Computed values

| Compound | Case | Theory | Remark | Quadrupole coupling C_Q of ¹⁷O [MHz] |
|---|---|---|---|---|
| low-density amorphous InGaZnO4 (5.24 g/cm³) | O atom (bonded to 1 Ga and 3 Zn at 1.83 to 2.15 Å), defect-free quenched configuration #4 | LAK on r²SCAN geometries | such values missed their lab check; a learned potential made the glass | 2.95 |